Simulation summary

Q: What does DFT (PBEsol) give for ordered In<sub>0.75</sub>Ga<sub>0.25</sub>Sb (space group Pm, monoclinic)?
A: The Debye temperature from elastic constants is 200.8 K.

Q: What does DFT (r2SCAN) give for MnNiO2 (space group Cmmm) (at 8 GPa)?
A: The magnetization M is 1.22 Bohr magnetons per atom.

Q: What does DFT (r2SCAN) give for BaTl<sub>2</sub>As<sub>2</sub> (space group R-3m, rhombohedral)?
A: The lowest zone-centre optic mode frequency (negative when imaginary) is 34.93 cm-1.

Task: estimate the PET-MAD-S 1.6 (machine-learned potential) result for ordered Sn<sub>0.5</sub>Si<sub>2</sub>Ge<sub>1.5</sub>C (space group Imm2, orthorhombic).
Answer: average volume per atom 17.3 Å³ per atom

Q: What does PET-OMAD-S (machine-learned potential) give for YRhTe (space group F-43m)?
A: The lowest zone-centre optic mode frequency (negative when imaginary) is 136.0 cm-1, the isotropic average of the lattice thermal conductivity tensor at room temperature is 6.449 W/mK and the Tr(κ<sub>L</sub>)/3 at room temperature with zero isotopic mass variance is 6.536 W/mK.

Q: What does DFT (r2SCAN) give for BaCd<sub>2</sub>O<sub>3</sub> (space group Immm, orthorhombic)?
A: The lowest zone-centre optic mode frequency (negative when imaginary) is -171.0 cm-1.

Q: What does optB86b-vdW give for LiRh<sub>2</sub>Mg (space group Fm-3m, cubic)?
A: The average volume per atom is 13.7 Å³ per atom.

Task: estimate the r²SCAN+D3(BJ) result for Mg<sub>2</sub>BiN<sub>3</sub> (space group Cmc2<sub>1</sub>, orthorhombic) (remark: doubtful).
Answer: average high-frequency dielectric constant 6.560 and long-wavelength index of refraction (isotropic average) 2.561

Q: What does PET-MAD-S 1.6+D3(BJ) (machine-learned potential) give for Be<sub>3</sub>CdS<sub>3</sub>Se (space group R3m, rhombohedral)?
A: The lowest zone-centre optic mode frequency (negative when imaginary) is 46.72 cm-1, the isotropic average of the lattice thermal conductivity tensor at room temperature is 12.46 W/mK, the lattice thermal conductivity κ<sub>⊥</sub> (normal to c) at room temperature is 16.89 W/mK, the κ<sub>ph</sub> ∥ c at room temperature is 3.597 W/mK and the Tr(κ<sub>L</sub>)/3 at room temperature with zero isotopic mass variance is 12.86 W/mK.

Task: estimate the hybrid DFT (HSE06) result for Mg3CdSSeTe2 (space group Cm) (at 4 GPa).
Answer: calculated band-gap energy 2.53 eV

Task: estimate the DFT (PBEsol) result for Ta<sub>6</sub>CN<sub>5</sub> (space group P-31m, trigonal).
Answer: elastic stiffness constant C<sub>33</sub> 692.5 GPa, elastic stiffness constant C<sub>44</sub> 206.9 GPa, ν<sub>H</sub> 0.248, aggregate compressional wave velocity V<sub>P</sub> 6.500 km/s, aggregate shear-wave velocity V<sub>S</sub> 3.764 km/s and Debye temperature from elastic constants 568.0 K

Task: estimate the SevenNet-0 (machine-learned potential) result for Ag<sub>2</sub>SnPbBr<sub>6</sub> (space group Cm, monoclinic).
Answer: average volume per atom 38.4 Å³ per atom

Q: What does DFT (PBEsol) give for AgAlGeO<sub>4</sub> (space group I-4, tetragonal) (remark: doubtful)?
A: The isotropic average of the lattice thermal conductivity tensor at room temperature is 2.200 W/mK.

Task: estimate the DFT (PBEsol) result for Nb<sub>3</sub>Ta<sub>4</sub>Mo (space group P4/mmm, tetragonal).
Answer: ΔH<sub>f</sub> -0.05 eV atom⁻¹

Q: What does DFT (PBEsol) give for HfWTi2Si4 (space group Pmm2)?
A: The D(E) averaged from about 0.2 eV below to about 0.2 eV above E<sub>F</sub> is 0.532 states/eV per atom, the VRH shear modulus G is 73.06 GPa, the Young's modulus E in the Hill approximation is 189.8 GPa, the ν<sub>H</sub> is 0.299, the aggregate compressional wave velocity V<sub>P</sub> is 5.739 km/s and the aggregate shear-wave velocity V<sub>S</sub> is 3.072 km/s.

Task: estimate the DFT (PBEsol) result for SrCdZn<sub>2</sub>Sn (space group Imm2, orthorhombic).
Answer: bulk modulus B<sub>0</sub> 51 GPa

Q: What does WC give for K<sub>2</sub>FeGeTe<sub>4</sub> (space group I-42m, tetragonal) ([001] axis strained uniaxially by +0.5%)?
A: The largest on-site spin moment is 3.148 Bohr magnetons.

Q: What does DFT (r2SCAN) give for SrCaSn2TeS3 (space group Pm)?
A: The average volume per atom is 28.8 Å³ per atom.

Task: estimate the SevenNet-l3i5 (machine-learned potential) result for BaAgAuF6 (space group C2) (+2.25% shear strain between [001] and [010]).
Answer: E<sub>strain</sub> 0.058 meV atom⁻¹ and shear stress component 0.043 GPa

Task: estimate the DFT (PBEsol) result for LiCdP (space group R-3m).
Answer: calculated direct band gap 0.874 eV
When LiCdP (half-Heusler, F-43m) is measured, the band gap is 1.3 eV.

Q: What does HSE06+D3(BJ) give for Se (space group R-3)?
A: The calculated band-gap energy is 2.05 eV.
In the lab, Se (R-3) shows a band gap of 1.9 eV (rhombohedral (Se6 rings)).

Q: What does DFT (r2SCAN) give for SnGeSiO<sub>6</sub> (space group P312, trigonal) (ε<sub>biax</sub> = -4.5% in the (0001) plane, all other strains zero)?
A: The static dielectric constant ε<sub>0</sub> is 10.0.

Task: estimate the DFT (r2SCAN) result for BaGeTeO<sub>6</sub> (space group P-6c2, hexagonal).
Answer: average volume per atom 14.7 Å³ per atom

Q: What does DFT (PBEsol) give for CoPtCu (space group Imm2, orthorhombic)?
A: The average volume per atom is 12.4 Å³ per atom.